HSE06 gives Ir at the Al position in corundum (Al2O3) (charge -1, spin 1/2, about C1 symmetry, nucleus: O with 4 Al at 1.85 to 2.01 Å, 4.75 Å from the atom with the most spin) a p-projected spin magnetization within the atom's PAW sphere of 0.004 electrons.